Calculated properties

Within r2SCAN+rVV10, the band of the Si-O stretch of OH bonded to Si (mixed with the bend of OH bonded to Si; motion of the slab's own bonds; 3 modes per cell) at the reacting site before the step O-H* + SiPh(OMe)3 → O-SiPh(OMe)2* + MeOH on α-cristobalite SiO₂(101) surface with 4.9 single silanol groups per nm² (lateral cell size 1.6 nm²) (remark: such values missed their lab check in r2SCAN+rVV10) is found to have an intensity-weighted average harmonic wavenumber of 908 cm⁻¹ and a harmonic wavenumber after deuteration (H → D) of 906 cm⁻¹.